Simulation summary

Zr2Ti2TeSe4S3 in Pm by HSE06+D3(BJ) -> theoretical band gap 0.00 eV
Fe3Ge in Pm-3m, Ag substituting for Ge, 12.5% Ag by MVS -> density of electronic states g(E) within roughly 0.4 eV on either side of the Fermi level 0.521 states/eV per atom, near-EF spin polarization -22.74 %, cell spin magnetic moment 61.52 μB, highest spin moment of any atom 2.692 μB
CoTi₂S₄ in C2/m, (001) surface plane, 10.2 Å film by r²SCAN -> mean nearest-neighbour distance 2.290 angstrom, film thickness measured between the outermost atomic centers 9.649 angstrom, min. internuclear distance 2.200 angstrom
CoPtNi₂Si₅ in P3m1, (11-20) surface plane, 7.5 Å film by r²SCAN -> work function Φ 4.87 eV
Cd₃Zn₃TeS₃Se₂ in Cm, neutral S vacancy defect (site 3 of 3), 36-atom cell by HSE -> theoretical largest Eg near the Fermi energy 2.081 eV, theoretical occupied-unoccupied gap 2.081 eV
ilmenite cadmium metastannate, Ag-on-Sn substitution, 25% Ag by MVS -> cell spin magnetic moment 0.998 μB, highest spin moment of any atom 0.289 μB
Hf₂NbCN₂ in I4mm by GGA-PBEsol -> heat of formation -1.40 eV per atom
Y₄Al₄O₁₁ in Pm, neutral Al vacancy defect (5-fold site), 38-atom cell by LMBJ -> cell spin magnetic moment 1 μB, highest spin moment of any atom 0.098 μB
D019 Ti3In in P63/mmc, Pd substituting for In, 1 in 6 by HSE (remark: doubtful: it includes the strain energy of another functional's geometry) -> substitutional energy 0.43 eV
Ga2AlN2As in Imm2, (100) surface, 6.8 Å film by HSE (remark: doubtful: it includes the strain energy of another functional's geometry) -> surface energy per unit area 0.90 J m-2
In₂Ga₆P₇As in Cm, neutral Ga on the P site (site 2 of 5), 32-atom cell, from the pure elements by GGA-PBEsol (remark: doubtful) -> formation enthalpy 1.87 eV
BaMg2AgZn in I4mm, (100) surface, 6.8 Å film by r2SCAN+SOC (remark: doubtful) -> density of electronic states g(E) within roughly 0.2 eV on either side of the Fermi level 0.741 states/eV per atom
Nb2Cu in I4/mcm, (100) surface, 12.5 Å film by HSE (remark: doubtful: it includes the strain energy of another functional's geometry) -> surface energy per unit area 2.22 J m-2
Ni3CuAl2 in P4/mmm by r2SCAN+rVV10 -> heat of formation -0.45 eV per atom
SrMgZn2Ge2 in P-3m1, neutral Ge vacancy, 24-atom cell by GGA-PBEsol -> average outward displacement of the defect's nearest neighbors -0.149 angstrom, maximum displacement of a host atom from its unrelaxed position 0.775 angstrom
Ti₃GaN in P4/mbm, (100) surface plane, 14.1 Å film by r²SCAN -> density of electronic states g(E) within roughly 0.2 eV on either side of the Fermi level 0.854 states/eV per atom
B₄P₂AsSb in P-4m2, neutral As vacancy defect, 32-atom cell, from the pure elements by r²SCAN -> formation enthalpy 5.38 eV
Hf2VC3 in I4/mmm, (110) surface, 6.7 Å film by r2SCAN+SOC -> density of electronic states g(E) within roughly 0.2 eV on either side of the Fermi level 0.326 states/eV per atom
YZr₅N₆ in C2/m, (010) surface plane, 9.7 Å film by MS-PBEl (remark: doubtful: it includes the strain energy of another functional's geometry) -> surface energy per unit area 2.75 J m-2
ruthenium triiodide in R-3, sheet, 1 layer by rVV10 -> heat of formation -0.34 eV per atom
La₂OsRhSi₄ in Pm by r²SCAN -> theoretical band gap 0.00 eV
PtPd₃Sb in C2/m, In-on-Pd substitution (next to 6 Pd, 1 Pt and 5 Sb), 1 in 18 by GGA-PBEsol -> a-axis lattice constant 8.740 angstrom, cell parameter along the b axis 4.051 angstrom, lattice constant c 9.147 angstrom, mean dopant-site bond length (CN = 12) 2.943 angstrom, relative change in volume per atom 1.921 %
Ba₅Bi₂O₂ in C2/m, (010) surface plane, 8.3 Å film by r²SCAN -> surface energy per unit area 0.48 J m-2
HfZr₂NbN₄ in P4/mmm, (110) surface plane, 11.2 Å film by HSE03 -> density of electronic states g(E) within roughly 0.2 eV on either side of the Fermi level 0.294 states/eV per atom